| compound | space group | case | functional | remark | result |
|---|---|---|---|---|---|
| TiCl2 | C2/m, No. 12 | 2D slab, 1-layer | r2SCAN+D3(BJ) | - | energy of cleavage 0.29 J m⁻² |
| GaAl4BN6 | P3 | neutral B vacancy, 72-atom cell | HSE06 hybrid DFT | - | mean outward relaxation of the nearest neighbours around the defect 0.253 Å; largest atomic shift in the host crystal 0.272 Å |
| TaCr2 | Fd-3m | Bi substituting for Ta, 1 in 8 | MS-PBEl | - | DOS within ~0.4 eV of E_F 0.898 states/eV per atom |
| (100) InSrN surface | P4/nmm, No. 129 | 9.6 Å thick | r2SCAN+D3(BJ)-ATM | - | workfunction 3.00 eV |
| (100) PbAgSeF surface | P4/nmm, No. 129 | 12.3 Å thick | r2SCAN+SOC | - | calculated smallest valence-to-conduction band gap at the same k-point 1.610 eV |
| Pt3MgO6 | Cmmm, No. 65 | - | AM05 | - | calculated widest band gap in the vicinity of the Fermi level 0.311 eV; calculated HOMO-LUMO energy gap ΔE_HL 0.311 eV |
| Ni2AgCu5 | Pmm2 | (110) surface, 10.4 Å film | DFT (PBEsol) | - | DOS within ~0.2 eV of E_F 0.583 states/eV per atom |
| MgCu2O3 | Pmmn | Ga substituting for Mg, 1 in 8 | r2SCAN+D3(BJ)-ATM | - | DOS within ~0.4 eV of E_F 0.392 states/eV per atom |
| Ga3Lu5O | Fmmm, No. 69 | V_{Ga}⁰ (9-fold site), 36-atom cell, μ_i = μ_i(pure element) | HSE06 hybrid DFT | doubtful: it includes the strain energy of another functional's geometry | E_form 2.72 eV |
| AlAu2 | I41/amd, No. 141 | Au_{Al}⁰, cell size N_atoms = 30 | MS-B86bl | - | DOS within ~0.4 eV of E_F 0.323 states/eV per atom |
| La2ScPdO6 | C2/m | neutral H interstitial, 30-atom cell | r2SCAN+rVV10 | doubtful: the average over energy may be far from the value at the Fermi level itself, and can even change the other way | DOS within ~0.4 eV of E_F 0.166 states/eV per atom |
| (010) Al2Ga3P2Sb3 surface | Cm, No. 8 | 4.1 Å thick | DFT (PBEsol) | - | E_vac − E_VBM 5.18 eV |